DFT results

Calculations on CeCo9Ge4 (space group I4/mcm) with r2SCAN meta-GGA (remark: the magnetic order is undecided) yield a net magnetization of 1.0 μB/atom.
With r2SCAN meta-GGA, we obtain for Ga<sub>2</sub>SnO<sub>4</sub> (space group Ama2) a net magnetization of 0.0 μB/atom.